Simulation summary

Q: What does a mean-field microkinetic model on RPBE//rev-vdW-DF2 (worse than guessing on published processes) give for Co growth on Co(0001) by thermal ALD from the amidinate Co(Me-amd)2 and then Al(CH$_{3}$)$_{3}$ (doses: 10 Pa for 2 s then 100 Pa for 10 s, with 5 s purges, Me-amd: N,N'-dimethylacetamidinate) (remark: this model missed its lab check; the model has no sink for the precursor's carbon, so any that stays limits growth; saturation is unsure, as dense layers rebuild the surface; the cycles deposit an excess of the co-reactant's metal, with solid C favoured; the co-reactant alone keeps depositing its own metal)?
A: The net Co GPC at 400 °C is 0.00 atoms/nm².